Calculated properties

diamond cubic Si (Fd-3m), interstitial N by HSE06 (remark: a lower state may be missing; unreliable, as a larger cell changes the relaxation energy greatly; this method missed its lab check on levels) -> relaxation energy (electron capture at charge +1) 0.28 eV
(101)-oriented α-cristobalite SiO2 with 4.9 single surface silanol groups per square nanometer, etch step (*CH2)SiF(CH3)2 + HF(g) + H2O(g) → *CH3 + H2O(g) + SiF2(CH3)2(g) (HF breaking the last Si-C back bond, with H2O as the proton's relay), supercell cross-section 1.63 nm² by transition-state theory on HSE06-D3(BJ)//r2SCAN+rVV10 with a CCSD(T) cluster correction (remark: r2SCAN+rVV10 missed its lab check on barriers) -> log10 of the rate constant of crossing the barrier in s⁻¹ (from the adsorbed state, 25 °C) -23.8, log10 of the rate constant of crossing the barrier in s⁻¹ (from the adsorbed state, 250 °C) -8.4, log10 of the rate constant of crossing the barrier in s⁻¹ (from the adsorbed state, 600 °C) -0.1
WSi2 (I4/mmm), cleavage on the (111) plane, C11b structure, cut between atomic planes 0.37 Å apart, with Si outermost on both sides by RPBE on rescaled r2SCAN geometries (remark: not checked against measurements) -> relaxed work of separation (both faces together, in the 1×1 cell) 4.42 J/m², rigid work of separation (both faces together, unrelaxed) 4.97 J/m², peak traction (in rigid separation, estimated at r2SCAN's peak opening) 37.5 GPa
PSG with a 1:8 P:Si atomic ratio (modeled as Si32P4O74), reaction Si-O + H2S → Si-SH + H-O of one molecule with one Si-O bond, in the final state of the reaction at Si in 4-fold O coordination, cleaving a typical 1.61 Å bond to O that linked 2 Si at an angle of 158° by r2SCAN+rVV10 (remark: the glass is a bond-switching model) -> Bader charge of the attacked Si 3.13 e, Bader charge of the leaving O -1.47 e, Bader charge of the molecule's S -0.71 e, Bader charge of the transferred H 0.66 e
monoclinic hafnium oxide (P2_1/c), Zr–F complex (Zr_Hf–F_i), charge -1, atom: Zr with 7 O at 2.07 to 2.36 Å and 1 F at 2.43 Å, part of the defect by HSE06 ΔSCF on r2SCAN geometries (remark: such values missed their lab check, which had only other elements) -> core-level Zr 3d binding-energy shift (relative to Zr on Hf's site at charge 0) 0.08 eV
In-Ga-O in the amorphous phase (In:Ga at. ratio 3:1), In atom (bonded to 6 O at 2.06 to 2.48 Å), no defects, quench #5 by r2SCAN with semicore states (remark: such values missed their lab check, which had only other elements; a learned potential made the glass) -> quadrupole coupling C_Q of ¹¹⁵In 326 MHz
initially clean Rh(111) after adsorption of 4.0 F atoms per nm², reaction F(g) → F(surface), 0.75 nm^2 surface supercell by RPBE//r2SCAN+rVV10 (remark: r2SCAN+rVV10 missed its lab check; r2SCAN+rVV10's magnetism here may be an artefact) -> mean reaction energy (from zero up to this coverage) -3.20 eV
SiO2 on (111)-oriented Si, Si atom (bonded to 4 Si at 2.33 to 2.37 Å; 3.3 Å from the defect's centre; 7.0 Å into the Si from the interface) at interstitial H (charge +1; 9.0 Å into the Si from the interface) in a stack by r2SCAN ΔSCF on HSE06 geometries (remark: atoms' shifts narrowly missed their lab check; one small model of the interface; the frozen core made Si's shifts 12% too large in test molecules) -> core-level Si 2p binding-energy shift (relative to the mean line inside the Si without the defect) 0.47 eV
tetragonal SrTiO3(001) (SrO termination), clean at the outset, carrying 5.0 adsorbed HCl per nm², 1.21 nm^2 surface supercell by r2SCAN+rVV10 (remark: a rebuilt layer, which a real surface needn't reach) -> number of broken back bonds in the cell 12
reaction in water in which H2O2 oxidizes the Si–H bond of Si(SiH3)3–H (a molecular model of silicon), reactants plus 2 explicit H2O, etchant conc. 1 M, multistep oxidative route by DLPNO-CCSD(T)/CBS//B3LYP-D4 plus ωB97M-V/SMD solvation (remark: this method missed its lab check) -> Gibbs energy of the reactant complex relative to the separated reactants (25 °C) 28.7 kJ/mol, Gibbs energy of the first transition state relative to the separated reactants (Si-O forms, 25 °C) 135.8 kJ/mol, Gibbs energy of the intermediate relative to the separated reactants (adduct, 25 °C) 128.7 kJ/mol, Gibbs energy of the second transition state relative to the separated reactants (H-O forms, Si-H breaks and O-O breaks, 25 °C) 144.5 kJ/mol, Gibbs energy of the product complex relative to the separated reactants (25 °C) -388.6 kJ/mol
wurtzite AlN with 12.5% Mg and 12.5% Ge on the cation sublattice, zero pressure, single Al36Mg6Ge6N48 SQS realization, uniform (no nucleation or domain walls) switching through the layered hexagonal structure by PBEsol (remark: the same calculation in r2SCAN+rVV10 missed its lab check; real films switch at far lower fields) -> intrinsic coercive field from the path's steepest slope (forward) 27.4 MV/cm, intrinsic coercive field from the path's steepest slope (backward) 27.3 MV/cm
nitrided SiO2 on the polar faces of 4H-SiC, C atom (bonded to 1 H at 1.10 Å and 3 Si at 1.90 to 2.15 Å; 2.2 Å from the defect's centre; 0.9 Å into the amorphous SiO2 from the interface at the Si face (0001) of 4H-SiC) at an O vacancy (charge +1; spin moment 1 μB; 2.0 Å into the amorphous SiO2 from the interface at the Si face (0001) of 4H-SiC) in a stack by HSE06 ΔSCF (remark: atoms' shifts narrowly missed their lab check; one small model of the interface; the mean of any spin-split line; atoms move off their sites; the carrier is trapped on other atoms nearby; includes this model's interface dipole) -> core-level C 1s binding-energy shift (relative to the mean line inside the 4H-SiC without the defect) 0.86 eV